Computed values

formula, symmetry, case, method, result, measured
ferroelectric orthorhombic ZrO2, -, temperature: 600, r²SCAN, "lattice thermal conductivity in its best direction at 600 K by the Boltzmann equation in r2SCAN 5.32 W/(m K); lattice thermal conductivity in its worst direction at 600 K by the Boltzmann equation in r2SCAN 4.17 W/(m K); ratio of the best direction's lattice thermal conductivity to the worst's at 600 K by the Boltzmann equation in r2SCAN 1.28; mean lattice thermal conductivity with one isotope of each element at 600 K by the Boltzmann equation in r2SCAN 4.72 W/(m K); mean width of the phonons, as a share of their frequency, at 600 K by the Boltzmann equation in r2SCAN 4.1 %; free path beyond which half of the heat is carried at 600 K by the Boltzmann equation in r2SCAN 12.6 nm", -
VO2F, No. 62, -, r2SCAN+rVV10, net magnetic moment 0.0 μB per atom, -
La2Rh3Si5, No. 72, -, "PBEsol, Reuss's bound at 300 K", Reuss bulk modulus at 300 K by PBEsol 142.2 GPa, -
Li2MgGa2, No. 166, -, r²SCAN, phonon-limited resistivity at 300 K along the best direction in r2SCAN 19.57 μΩ cm; ratio of the highest to the lowest resistivity by direction in r2SCAN 1.72; phonon-limited resistivity at 77 K by Ziman's formula in r2SCAN 5.45 μΩ cm; rise of the phonon-limited resistivity with temperature at 300 K in r2SCAN 0.35 % per K; Drude lifetime of the electrons at 300 K in r2SCAN 7.1 fs; plasma energy in r2SCAN 5.05 eV, -
LaRh, No. 63, -, r²SCAN, formation energy -0.8 eV per atom, "formation enthalpy = -113 kJ/mol (298 K, high temperature calorimetry)"
BeAs, F-43m, -, "r2SCAN+rVV10, for the best-conducting or the mean polarisation", energy of the lowest plasmon for the best-conducting or the mean polarisation 3.43 eV, -
Tb2NiAsP, No. 194, -, r²SCAN, density 8.08 g/cm³; energy above competing phases 30 meV/atom; states at Fermi level 0.22 per eV per atom, -
SnIF, No. 40, wavelength: 1064, "crystal optics for second-harmonic generation (r2SCAN's bands, shifted to HSE06's gap)", walk-off of the best phase-matched direction at 1064 nm 14.8 degrees; birefringence at 1064 nm 0.813; shortest phase-matched harmonic 445 nm, -